Computed values

RPBE//rev-vdW-DF2 run on surface step cyclo[CH₂CHCHCHCHCHCHCH]* → cyclo[CCHCH₂CHCHCHCHCH]* + H* on the Al-terminated θ-CuAl₂(001) surface (remark: the surface itself rearranges) finished: activation barrier from the adsorbed reactant = 1.72 eV
scalar-relativistic PBE0 run on two-atom system of uncharged Co and Cs in free space, lowest electronic state found, relative to the separate atoms (remark: not checked against measurements) finished: interaction energy (0.3 Å apart) = 9043.7 eV, interaction energy (0.35 Å apart) = 6080.1 eV, interaction energy (0.4 Å apart) = 4265.5 eV, interaction energy (0.45 Å apart) = 3032.8 eV, interaction energy (0.5 Å apart) = 2161.4 eV, interaction energy (0.6 Å apart) = 1170.3 eV
RPBE//r2SCAN+rVV10 run on clean ruthenium (0001) surface, full inhibitor layer of (dimethylamino)trimethylsilane (bound by SiMe3(NMe2) → SiC5H14N* + ½ H2), 1.57 nm² cell, 1.9 molecules per nm² (remark: r2SCAN+rVV10 missed its lab check on layers' densities and losses) finished: mean reaction energy per molecule = 0.87 eV, reaction energy of putting back the most weakly held molecule = 1.10 eV
rev-vdW-DF2 run on H:Si(001)-2×1, band of the scissor of GeH2 bonded to two Si (one mode per cell) at the reacting site before the step H* + H* → H2(g) (with both atoms from the first of two neighbouring top atoms that aren't dimerised (SiH-H and GeH-H); each site atom also has an outer H), 2.4 nm² cell (remark: not checked against measurements) finished: infrared intensity (per cell, field normal to the surface) = 6.8 km/mol
r²SCAN run on amorphous In-Ga-Zn oxide (In:Ga:Zn = 1:2:1), Ga atom (bonded to 5 O; to 6 O without the defect; 2.11 Å from the defect) at an O vacancy (charge +2; the missing O was bonded to 1 In and 2 Ga; nearest metals Ga at 2.1 Å, In at 2.4 Å, Ga at 2.5 Å, Ga at 3.2 Å and Ga at 3.4 Å) (remark: not checked against measurements; a learned potential made the glass; without the cell's charged background, about 0.2 eV higher per unit of positive charge; with the core hole its sign may differ) finished: initial-state Ga 1s binding-energy shift (relative to its element's mean in the defect-free film) = 0.24 eV, initial-state Ga 1s binding-energy shift (relative to the same atom without the defect) = 0.73 eV
transition-state theory on ωB97M-V//r2SCAN+rVV10 run on 4H-SiC(0001), with one H on each top Si atom, butanethiol adsorbed, 0.98 nm² cell (remark: not checked against measurements; on the hexagonally stacked one of this polytype's two terraces) finished: log10 of the rate constant of molecular desorption in s⁻¹ (150 °C) = 12.2, log10 of the rate constant of molecular desorption in s⁻¹ (250 °C) = 13.0
rev-vdW-DF2 run on AlN(10-10) slab with a single H adsorbed on every top-layer N and a single NH₂ on every top-layer Al, band of the symmetric N-C stretch of CH3 bonded to N (mixed with the rock of CH3 bonded to N; 3 modes per cell) at the reacting site after the step N-H* + Hf(NMe2)4 → N-Hf(NMe2)3* + HNMe2, 0.9 nm² cell (remark: the product may have lower forms) finished: mean length of the stretching bonds = 1.453 Å
harmonic transition-state theory on optB88-vdW//rev-vdW-DF2 run on elementary step CH₃OH* → CH₂OH* + H* on the Ru/Si-terminated (110) surface of RuSi in the CsCl structure type (remark: the same calculation in rev-vdW-DF2 missed its lab check on barriers) finished: log10 of the forward rate constant in s⁻¹ (200 °C) = 1.2, log10 of the forward rate constant in s⁻¹ (300 °C) = 3.2, log10 of the forward rate constant in s⁻¹ (400 °C) = 4.7, log10 of the backward rate constant in s⁻¹ (300 °C, per site at unit coverages) = 8.0, log10 of the reaction probability per collision from the gas (300 °C) = -8.0
PBE0-D3(BJ)/SMD//B3LYP-D4 run on the aqueous cleavage of the Si-N bond of Si(NHSiH3)2(NH2)-NHSiH3 (a cluster model of silicon nitride) by acid hydrolysis with H3O⁺, 3 further explicit waters, etchant at 1 mol/L, associative path (remark: this method missed its lab check; no saddle was found, so a constrained structure stands in for it) finished: Gibbs energy of the first transition state relative to the separated reactants (Si-O forms, 25 °C) = 17.4 kJ/mol
PBEsol ΔSCF on HSE06 geometries run on SiO₂/Si(110) interface, Si atom (bonded to 3 Si at 2.35 to 2.41 Å; 3.5 Å from the defect's centre; 8.4 Å into the Si from the interface) at a Si vacancy (charge -2; 6.7 Å into the Si from the interface) in a stack (remark: atoms' shifts narrowly missed their lab check; one small model of the interface; the frozen core made Si's shifts 12% too large in test molecules) finished: core-level Si 2p binding-energy shift (relative to the mean line inside the Si without the defect) = -0.84 eV, initial-state part of the Si 2p shift (relative to the mean line inside the Si without the defect) = -0.68 eV, final-state (screening) part of the Si 2p shift (relative to the mean line inside the Si without the defect) = -0.16 eV
r2SCAN+rVV10 run on one Pt atom on a free-standing 1H-MoS₂ sheet with an isolated Mo vacancy (remark: not checked against measurements; a trap on the path costs more to leave; leaving the opening costs more) finished: barrier to pass through the sheet from where it lands = 0.00 eV
transition-state theory on HSE06-D3(BJ)//r2SCAN+rVV10 with a CCSD(T) cluster correction run on amorphous SiO2 with 4.1 F per nm², etch step (*O)SiF3 + H2O(g) → *OH + SiF3(OH)(g) (H2O breaking the last Si-O back bond; once the site has reacted with 1 HF), at the Si that starts bonded to F at 1.56, F at 1.57, F at 1.57 and O at 1.61 Å, whose 1.61 Å bond breaks, 1.45 nm² cell (remark: r2SCAN+rVV10 missed its lab check on barriers; one patch of a glass that a learned potential made; one site of one small amorphous model; the surface is metastable, as it has a lower form) finished: log10 of the rate of crossing the barrier in s⁻¹ (from the gas at 1 Torr, per free site, 25 °C) = -11.8, log10 of the rate of crossing the barrier in s⁻¹ (from the gas at 1 Torr, per free site, 250 °C) = -5.9, log10 of the rate of crossing the barrier in s⁻¹ (from the gas at 1 Torr, per free site, 600 °C) = -2.6, log10 of the rate constant of crossing the barrier in s⁻¹ (from the adsorbed state, 25 °C) = -5.0, log10 of the rate constant of crossing the barrier in s⁻¹ (from the adsorbed state, 250 °C) = 2.3